According to HSE06 hybrid DFT, V_O + Cl near the interface of a-Al2O3 on a-InGaZnO4 (a-InGaZnO4 side of interface 1, d = 2.4 Å) (remark: one site in one model; not checked against measurements) has a binding energy with respect to atomic Cl (positive = exothermic binding), q = +1 → +1 of 3.89 eV.

According to harmonic transition-state theory on r2SCAN+rVV10//rev-vdW-DF2, the reaction cyclo[C(CCH)CCHCHCH]* → cyclo[C(C)CCHCHCH]* + CH* on Ni/Si-terminated NiSi(111) (remark: the same calculation in rev-vdW-DF2 missed its lab check on barriers; the surface itself rearranges; a much lower path may exist) has a log10 of the backward rate constant in site⁻¹ s⁻¹ at 300 °C and unit coverages of -4.0.

According to DFT (PBEsol), interstitial O at the coincidence interface of B20 CoSi(001) with Ti(0001) (one solute atom per 1.15 nm², with Ti strained 3.4% and -0.5% to fit a 6:15 surface-cell match at 0° rotation) (remark: the same calculation in r2SCAN missed its lab check; an idealized interface, with no sites tried inside the Ti; the partner has distorted; the interface was relaxed in a higher electronic state; the conductor would break within itself first) has a free-surface minus interface segregation energy per solute atom (Rice-Wang, negative = embrittling), with the solute on the CoSi fracture surface of 1.95 eV.

At the transition-state theory on HSE06-D3(BJ)//r2SCAN+rVV10 level, the reaction O-H* + Ru(cymene)(chd) → O-Ru(cymene)(chd·H)* (Ru(cymene)(chd) = (1,3-cyclohexadiene)(p-cymene)ruthenium) on Cu2O(100) surface bearing 5.6 bridging OH groups per nm², representing the native oxide of copper (in-plane cell area 1.43 nm², pressure of the gas 10 Pa) (remark: r2SCAN+rVV10 missed its lab check on sticking probabilities; a lower path may exist) shows a log10 of the rate constant of the reverse reaction in s⁻¹ at 250 °C of 7.7.

At the LAK ΔSCF on r2SCAN geometries level, a Zr atom (bonded to 5 O at 2.04 to 2.15 Å and 2 Pt at 2.83 to 3.41 Å; 2.5 Å into the amorphous ZrO2 from the electrode's outer plane) in a stack of ZrO2 (amorphous) between the (111) faces of two platinum electrodes (remark: atoms' shifts narrowly missed their lab check; one small model of the interface; the shift's zero is unsure by a few tenths of an eV) shows a Zr 3d peak shift toward higher binding energy from the average position in a-ZrO2 at 3 to 5.5 Å from the metal surface of -0.51 eV.

According to RPBE + defect scattering theory, Hf on Al's site in Al (Fm-3m) has a residual resistivity per atomic percent in the dilute limit of 5.28 μΩ cm per at.%.

According to r2SCAN+rVV10//rev-vdW-DF2, the reaction Ir(EtCp)(cod)* → Ir(cod)* + (EtCp)* on Ir(111) precovered with 5.0 O per nm² (1.61 nm² cell, cod: 1,5-cyclooctadiene) (remark: the same calculation in rev-vdW-DF2 missed its lab check on clean surfaces' barriers; the saddle is mainly another motion than the bond's breaking) has a forward barrier Ea,fwd, referenced to the adsorbed reactant of 1.06 eV.

At the r2SCAN+rVV10 with HSE06 band edges level, indium at the tungsten position in tungstenite (tungsten disulfide) (P6_3/mmc) (remark: this method missed its lab check on levels) shows a ZPL (e⁻ capture at q = 0) of 1.13 eV, a dFC (electron capture, initial charge state 0) of 0.05 eV and a spectral width of the emission at T = 300 K (e⁻ capture, initial q = 0) of 0.12 eV.

According to harmonic transition-state theory on rev-vdW-DF2, SiCl3N(CH3)2* → SiCl2N(CH3)2* + Cl* on the Si/Ti-terminated C54-TiSi2(131) surface (lattice parameters a < b < c) (remark: this method missed its lab check on barriers) has a lg(k_fwd/s⁻¹) at 200 °C of 11.3, a lg(k_fwd/s⁻¹) at 300 °C of 11.5, a lg(k_fwd/s⁻¹) at 400 °C of 11.6, a log10 of the backward rate constant in site⁻¹ s⁻¹ at 300 °C and unit coverages of -8.4 and a log10 γ at 300 °C, γ = reaction probability per gas-surface collision of 0.0.

At the r2SCAN+rVV10 level, the reaction CH3* + H* → CH4(g) (recombinative desorption) at two neighbouring top atoms (Ga-CH3 and Ga-H) on H-terminated GaN(0001) apart from the reaction site (three out of four top-layer atoms carry H, 1.05 nm² simulation cell) shows a ZPVE correction to the activation barrier of -0.08 eV and a ZPE(separated products) − ZPE(initial state) of 0.01 eV.

According to r2SCAN meta-GGA, interstitial Cl in Zn2SnO4 (P4122) has a Q_Bader(Cl), q = +1 of 0.18 e and a Q_Bader(Cl), q = -1 of -0.69 e.

At the B2GP-PLYP-D3(BJ)//ωB97X-D3(BJ) level, the gas-phase dissociation Mo(MeCp)(CO)2(NO) → Mo(CO)2(NO) + MeCp (remark: not checked against measurements; the double hybrid and the other functionals disagree; spin-contaminated) shows a dissociation energy at 0 K of 6.04 eV.

At the binary-encounter-Bethe (BEB) theory on Hartree-Fock orbitals with an ωB97M-V threshold level, gaseous RhHCl2 (name: dichlorohydridorhodium) (remark: not checked against measurements; Hartree-Fock's electronic state may differ from DFT's; a ground state's spin is unsure) shows a rate coefficient for ionization by electron impact (Maxwell–Boltzmann distribution, k_BT_e = 2 eV) of 1.8e-16 m³/s, a rate coefficient for ionization by electron impact (Maxwell–Boltzmann distribution, k_BT_e = 3 eV) of 1.8e-15 m³/s, a rate coefficient for ionization by electron impact (Maxwell–Boltzmann distribution, k_BT_e = 5 eV) of 1.3e-14 m³/s and a rate coefficient for ionization by electron impact (Maxwell–Boltzmann distribution, k_BT_e = 10 eV) of 7.3e-14 m³/s.

At the a collision-limit estimate on ωB97M(2)//PBE0-D3(BJ) with Lindemann falloff level, the gas-phase reaction CH3N(CH3)CH2CHCH2 → N(CH3)2 + CH2CHCH2 (remark: not checked against measurements) shows a lg(k_upper / s⁻¹) at 300 °C, 100 Pa of N2 of -5.6.

According to r2SCAN meta-GGA, an O atom (bonded to 2 In and 2 Zn; 3.39 Å from the defect) at interstitial H (charge +1; as a hydroxyl; nearest metals Ga at 2.3 Å, Zn at 2.6 Å, In at 2.6 Å, Zn at 3.1 Å and Zn at 3.4 Å) in amorphous InGaZnO4 of low density (5.24 g/cm³) (remark: such values missed their lab check; a learned potential made the glass) has a nuclear quadrupole coupling constant C_Q of ¹⁷O of 1.83 MHz and an electric-field-gradient (EFG) asymmetry η of 0.55.

At the LAK on r2SCAN geometries level, an O atom (bonded to 3 In and 1 Zn; 3.32 Å from the defect) at an O vacancy holding one H (charge +1; as H on metal; the missing O was bonded to 2 In and 2 Zn; nearest metals Zn at 2.0 Å, In at 2.1 Å, In at 2.4 Å, Zn at 2.6 Å and Zn at 3.1 Å) in a-InGaZnO (In:Ga:Zn = 3:1:1) (remark: such values missed their lab check; a learned potential made the glass; the sign means little, as η is near 1) shows a nuclear quadrupole coupling constant C_Q of ¹⁷O of -2.04 MHz.

According to ωB97X-D3(BJ), gaseous HfMeCl3 (name: trichloro(methyl)hafnium) has a stockholder (Hirshfeld) charge on Hf of 0.69 e, a total Hirshfeld charge of the methyl group of -0.15 e and a Hirshfeld atomic charge of each Cl of -0.18 e.

At the r2SCAN meta-GGA level, carbon trapped by the nitrogen vacancy in zirconium nitride (ZrN) (Fm-3m) (nearest neighbors of C: 6 Zr) shows a closest C-Zr contact of 2.28 Å and an off-centre distance of carbon from the closest ideal nitrogen site (vacated) of 0.00 Å.

According to ωB97M-V//ωB97X-D3(BJ), gaseous Fe(CO)5 (name: pentacarbonyliron) has a Fe(3d) character of the hole left by vertical ionisation of 60 %, a C(2p) character of the hole left by vertical ionisation of 19 %, an O(2p) character of the hole left by vertical ionisation of 15 % and a root-mean-square (RMS) radius of the orbital from which the electron is removed in vertical ionization of 1.5 Å.

According to rev-vdW-DF2, tungsten hexachloride (WCl6) (R-3) (remark: not checked against measurements; has imaginary modes) has a ΔGf(200 °C) from W(s) and Cl2(g, 1 bar), harmonic approximation of -0.709 eV atom⁻¹, a ΔGf(300 °C) from W(s) and Cl2(g, 1 bar), harmonic approximation of -0.645 eV atom⁻¹ and a ΔGf(400 °C) from W(s) and Cl2(g, 1 bar), harmonic approximation of -0.583 eV atom⁻¹.

At the transition-state theory on HSE06-D3(BJ)//r2SCAN+rVV10 level, the reaction Cl* + H* → HCl(g) (recombinative desorption; both atoms leave one Ge atom) with both atoms from the first of two neighbouring top atoms that aren't dimerised (GeH-Cl and GeH-H) on otherwise H-covered Ge(001)-(2×1) with an in-plane strain of −3.0% (in-plane supercell area 2.41 nm²) (remark: r2SCAN+rVV10 missed its lab check on barriers) shows a log10 k (k in s⁻¹) at 300 °C of -2.8, a log10 k (k in s⁻¹) at 400 °C of -0.3 and a log10 k (k in s⁻¹) at 500 °C of 1.5.

According to ωB97M-V//ωB97X-D3(BJ), gaseous SbCl2(NHMe) (name: dichloro(methylamido)antimony) (remark: not checked against measurements) has an ionization energy without geometry relaxation of 9.44 eV, an EA (adiabatic) of 1.56 eV and a vertical electron detachment energy of the anion of 2.89 eV.

At the r2SCAN + harmonic transition-state theory level, a Si dangling bond (three O back bonds) near the SiO2/Si(001) interface (model 3) (3.6 Å into the amorphous SiO2 from interface 2, total charge 0, reaction: Si• + H2 → Si-H + H) (remark: one path at one site in one model; only H's modes are counted; no tunnelling; the same calculation in HSE06 missed its lab check) shows a KIE (kH/kD) of the forward reaction at 125 °C of 5.1, a KIE (kH/kD) of the forward reaction at 400 °C of 3.0, a reverse-rate isotope ratio, H over D, at T = 125 °C of 2.3 and a reverse-rate isotope ratio, H over D, at T = 400 °C of 1.8.

At the ωB97M-V//ωB97X-D3(BJ) level, the gas-phase dissociative ionization e⁻ + GaH(OMe)2 → Ga(OMe)2⁺ + H + 2 e⁻ (remark: not checked against measurements) shows a thermochemical threshold Eth(0 K) of 10.79 eV.